{"compound": "a single H adatom on Zn(0001)", "method": "r2SCAN+rVV10", "shortest adatom–Zn bond length at the saddle point of the hop with the lowest activation energy [Å]": 1.60, "vertical distance above the clean surface's outermost atom at the saddle of the minimum-barrier hop [Å]": 1.96, "Bader charge at the transition state for the most favourable hop [e]": -0.37, "absolute Hirshfeld spin moment of the adatom at the saddle point of the easiest hop [μB]": 0.00}
{"compound": "W/o-ZrO2/W stack in short circuit ((001)-oriented Pca2_1 film, (110)-oriented metal)", "system": "8 cation planes thick, bcc W strained to fit the film, abrupt single-domain model, polarization counted from cubic fluorite, with 1/2 N added for each outermost cation at its top interface, at the bottom electrode", "method": "LDA on r2SCAN+rVV10 geometries", "remark": "the same calculation in r2SCAN+rVV10 missed its lab check; includes any change in the interface's bonding", "ferroelectric modulation of the electron barrier height (polarisation away from minus towards the electrode) [eV]": -0.31}
{"compound": "GaN(10-10), with one F on each top Ga and one H on each top N", "system": "Hf atom (in C8H25HfN4; bonded to 4 N, and to 2 F of the surface) of reacted Hf(NMe2)4 (turned into C8H25HfN4 (with H from the slab, on F)), θ = 1.01 nm⁻²", "method": "r2SCAN+rVV10", "remark": "other products may be lower", "shortest Hf–N bond [Å]": 2.02, "Hf-N bond length (max) [Å]": 2.43, "min. Hf-F bond length (to surface) [Å]": 2.24, "longest Hf–F(surf) bond length [Å]": 2.28, "height above the topmost non-hydrogen atom of the adsorbate-free surface [Å]": 1.8}
{"compound": "reaction of adsorbed cyclo[C(O)CCH2CHCHCHCHCH] with adsorbed O to adsorbed cyclo[C(O)CCH2CHCHCCHCH] and OH on Rh(100)", "method": "harmonic transition-state theory on r2SCAN+rVV10//rev-vdW-DF2", "remark": "the same calculation in rev-vdW-DF2 missed its lab check on barriers; a lower path, on which other bonds change too, may exist", "log10 of the forward rate constant in s⁻¹ at 200 °C, per site at unit coverages": -1.4, "log10 of the forward rate constant in s⁻¹ at 300 °C, per site at unit coverages": 1.1, "log10 of the forward rate constant in s⁻¹ at 400 °C, per site at unit coverages": 2.8, "log10 of the site-normalized backward rate constant in s⁻¹ at unit coverages, 300 °C": -0.6}
{"compound": "amorphous indium gallium oxide with an atomic In:Ga ratio of 1:5", "system": "O atom (neighbours Ga at 1.89 Å (which has 4 O), Ga at 1.95 Å (5 O), Ga at 2.13 Å (5 O), In at 2.64 Å (6 O); 1.8 Å from the defect) at an O vacancy (charge +2; the missing O was bonded to 3 Ga; nearest metals Ga at 1.9 Å, Ga at 1.9 Å, Ga at 2.0 Å, Ga at 3.5 Å and Ga at 3.6 Å), broadening of 1 eV, energy axis shifted so the ZnO peak matches experiment", "method": "LAK with a full core hole on r2SCAN geometries", "remark": "such values missed their lab check; a learned potential made the glass", "leading-edge position of the O K-edge XAS at σ_abs = 0.25 Mb [eV]": 532.39, "intensity-weighted mean energy of the O K-edge absorption (528–548 eV) [eV]": 538.28, "energy position of peak 1 of 3 in the O K-edge X-ray absorption near-edge structure [eV]": 534.1, "energy of the 2nd of 3 peaks in the O K-edge XANES [eV]": 538.8, "position of the 3rd of 3 oxygen K-edge X-ray absorption peaks [eV]": 546.8}
{"compound": "cluster of 3 Fe atoms on Ag(111)", "system": "lowest-energy flat-lying configuration", "method": "r2SCAN+rVV10", "shortest Fe-Fe internuclear distance in the cluster [Å]": 2.32, "d_min(Ag_surf) [Å]": 2.64, "net atomic charge summed over the cluster, Bader method [e]": 0.69, "cluster net spin magnetic moment from Hirshfeld analysis [μB]": 10.2, "cluster–substrate binding energy excluding the relaxation of the detached cluster (positive = bound) [eV]": 4.93}
{"compound": "unsupported orthorhombic SnO2(100) film (α-PbO2 type, Pbcn, 3 cation layers)", "system": "indices in the a, b, c = 4.7, 5.7, 5.2 Å setting, adsorbate-free", "method": "r2SCAN+rVV10", "remark": "the same calculation in HSE06 missed its lab check; the k-mesh can miss a band edge", "ionization energy from the bulk VBM averaged over both surfaces [eV]": 8.95}
{"compound": "clean GaP (110)", "system": "neutral Bi atom on P's site, A = 1.25 nm² per surface cell", "method": "r2SCAN+rVV10", "remark": "this method missed its lab check", "total-energy difference E_surface layer − E_6th layer [eV]": -1.36, "segregation energy from the sixth atomic layer to the second atomic layer, negative if favourable [eV]": -0.22, "segregation energy from the 6th to the 3rd atomic layer, negative if favorable [eV]": -0.18, "layer-6-to-layer-4 segregation energy, negative values favour segregation [eV]": -0.05}
{"compound": "N-vacancy–2F complex near the interface of a SiO2 overlayer on GaN(1-100)", "system": "depth in GaN = 0.5 Å, relative to interface 1", "method": "hybrid DFT (HSE06)", "remark": "one site in one model; a metastable level; its depth differs with its charge; this method missed its lab check", "E(0/-1) − EV, with EV of GaN [eV]": 2.45}
{"compound": "amorphous SiO2 with 4.1 Si-CH3 per nm²", "system": "one impact of a neutral 25 eV Ar atom, incident along the normal, on a line that passes 1.54 Å from O 3.2 Å below the top and 1.40 Å from O 5.8 Å below the top, slab at 0 K", "method": "r2SCAN molecular dynamics", "remark": "not checked against measurements; a longer run might end differently; one trajectory, not a mean; a learned potential made the glass", "number of unhealed bond breaks in the slab": 0.00}
{"compound": "Hf0.75Zr0.25O2 in the tetragonal P42/nmc phase with 6.25% germanium substitution on the cation sublattice", "system": "no applied stress, one SQS realization with cell contents Hf23Zr7Ge2O64", "method": "HSE06 on r2SCAN+rVV10 geometries", "remark": "not checked against measurements", "calculated band gap Eg (counting any defect levels) [eV]": 6.0}
{"compound": "amorphous phase of In-Ga-Zn-O with 4:1:1 cation stoichiometry", "system": "O atom (bonded to 2 In and 1 Ga; 3.01 Å from the defect) at an O vacancy holding one H (charge +1; as H on metal; the missing O was bonded to 3 In and 1 Zn; nearest metals In at 2.2 Å, In at 2.3 Å, Zn at 2.5 Å, In at 2.6 Å and Ga at 3.3 Å)", "method": "LAK on r2SCAN geometries", "remark": "such values missed their lab check; a learned potential made the glass", "oxygen-17 quadrupolar coupling C_Q [MHz]": 4.65}
{"compound": "AlN(000-1) covered with H", "system": "neutral As atom on N's site, H on three of every four top atoms, 1.00 nm² cell", "method": "r2SCAN+rVV10", "remark": "includes a rearrangement of the surface; its k-points omit Γ, so the gap may be too wide", "highest occupied level of the slab (with As in the third atomic layer, relative to vacuum) [eV]": -3.78, "lowest unoccupied level of the slab (with As in the third atomic layer, relative to vacuum) [eV]": -0.76, "highest occupied level of the slab (with As in the fifth atomic layer, relative to vacuum) [eV]": -3.32, "lowest unoccupied level of the slab (with As in the fifth atomic layer, relative to vacuum) [eV]": -0.65}
{"compound": "Ge(111) covered by 1 ML Br (one per top Ge atom)", "system": "etch step (*Ge)2GeBr2 + HCl(g) → (*Ge)GeBr2Cl + *GeH (HCl breaking the Ge-Ge back bond; once the site has reacted with 1 Br2), surface area of 1.25 nm² per cell", "method": "r2SCAN+rVV10", "remark": "an adsorbed atom starts beneath the surface; includes the strain of a crowded layer; other bonds change too; the path was followed in a higher electronic state", "ZPVE correction to ΔE_rxn (product relative to separated reactants) [eV]": 0.03}
{"compound": "HfN", "space_group": "Fm-3m", "system": "interstitial Ga (Ga_i) diffusion", "method": "DFT (r2SCAN)", "Bader atomic charge of gallium in the transition-state configuration [e]": -0.24, "transition-state gallium magnetic moment [μB]": 0, "saddle-point relaxation volume [Å^3]": 26.7, "d_min(Ga-N) at the TS [Å]": 1.89, "d_min(Ga-Hf) at the TS [Å]": 2.27}
{"compound": "W(110) with 0.5 ML O in threefold hollows, (2×1)", "system": "band of the rock of CH3 bonded to Si (the highest in wavenumber of 3 such; 3 modes per cell) at the reacting site after the step SiMe3(NMe2) → SiMe3* + NMe2*, in-plane cell area of 1.1 nm²", "method": "r2SCAN+rVV10", "remark": "not checked against measurements; the product may have lower forms", "integrated IR absorption intensity per cell, polarised along the surface normal [km/mol]": 56}
{"compound": "amorphous indium gallium oxide with an atomic In:Ga ratio of 1:2", "system": "O atom (neighbours Ga at 1.88 Å (which has 4 O), Ga at 1.99 Å (4 O), In at 2.21 Å (4 O); 5.85 Å from the defect) at an O vacancy holding one H (charge 0; as H on metal; the missing O was bonded to 4 In; nearest metals In at 2.0 Å, In at 2.3 Å, In at 2.4 Å, Ga at 3.4 Å and Ga at 3.6 Å)", "method": "HSE06 on r2SCAN geometries", "remark": "a learned potential made the glass; it may ionize in a larger cell; this form is never the stable one in HSE06", "s-projected atomic spin population (PAW sphere) [electrons]": 0.013, "on-site p spin magnetisation within the PAW radius [electrons]": 0.017}
{"compound": "the aqueous equilibrium [Pt(OH)4(H2O)2] + C3H4O4 ⇌ [Pt(C3H2O4)(OH)2(H2O)2] + 2 H2O", "system": "ligand, in any protonation state: malonate", "method": "LC-ωPBE-D3(BJ)/SMD//B3LYP-D4 with no outer waters", "remark": "not checked against measurements, and ωB97M-V/SMD's mean absolute error on binding constants is 9.3 log units", "logarithm of the equilibrium constant (log_10 K) at 25 °C": 10.5}
{"compound": "ZrB2", "space_group": "P6/mmm", "system": "vacancy-assisted In migration, Zr-site species + V_Zr pair, chemical-potential range cut off by elemental precipitation or spontaneous vacancies, stability against other compounds not imposed", "method": "PBEsol on r2SCAN geometries", "remark": "the same calculation in r2SCAN missed its lab check; may not be converged with the cell's size; diffusion in real samples may be far faster", "Zr-rich activation energy for diffusion via equilibrium vacancies [eV]": 10.92, "B-rich activation energy for diffusion via equilibrium vacancies [eV]": 7.68}
{"compound": "β-Si3N4 (0001) surface with NH2 and NH densities of 6.0 and 6.0 nm⁻², respectively", "system": "reaction N-SiH2Cl* + NH3 + NH3 → N-SiH2(NH2)* + NH3·HCl (co-reactant's ligand exchange; following N-H* + SiH2Cl2 → N-SiH2Cl* + HCl; the grafted Si is bonded to one NH of the surface), A = 1.50 nm² per surface cell", "method": "rev-vdW-DF2//r2SCAN+rVV10", "remark": "not checked against measurements", "E_coads of both molecules before reaction, negative = bound [eV]": -0.58, "ΔE_rxn from the separated reactants to the adsorbed products, prior to desorption [eV]": -0.51}
{"compound": "Ni on Si's site near the interface of pseudomorphic Si0.75Ge0.25 on Si(001)", "system": "2.1 Å from interface 1 on the Si0.75Ge0.25 side, site with 4 Si neighbors", "method": "TASK", "remark": "one site in one model", "effective correlation energy U_eff at charge state 0 [eV]": 0.48, "effective correlation energy U_eff at charge state -1 [eV]": 0.43}
{"compound": "cubic In2O3", "system": "Ti–vacancy complex (Ti_In–v_O), In site in a shell of 6 O, mean radius 2.19 Å, charge states +2 and +1 with net moments of 1 μB and 0 μB respectively, the +1 state being metastable", "method": "HISS", "remark": "a lower state was found; one charge is never the lowest (negative U); the pair isn't bound at some charges", "ΔQ (+2/+1) [amu^½ Å]": 3.64, "largest single-atom relaxation between charge states +2 and +1 [Å]": 0.22}
{"compound": "formation of Ge(OH)(OOH)(GeH3)2 and GeH3(OH) from H2O2 and Ge(OH)(GeH3)2(OGeH3) in aqueous solution", "system": "1 M in pure H2O, no dissociation, no explicit solvent waters", "method": "ωB97M-V/C-PCM//B3LYP-D4", "remark": "checked against only a few measurements", "change in Gibbs energy on reaction at 25 °C [kJ/mol]": 2.8}
{"compound": "B diffusion along the coincidence interface of Rh(111) with Ta-terminated WC-type TaN(0001)", "system": "periodic interface cell with 16:13 surface cells, 13.9° between the lattices, TaN strain 1.5% × 1.5%", "method": "DFT-PBEsol", "remark": "the same calculation in r2SCAN missed its lab check; an idealized interface", "sum of migration energy along [-101] and any defect formation energy [eV]": 1.98, "sum of migration energy along [1-21] and any defect formation energy [eV]": 1.98, "change in diffusion activation energy from bulk to boundary (direction of lowest activation energy) [eV]": -0.33, "activation energy in the easiest direction minus the bulk value, plus the segregation energy [eV]": -0.62}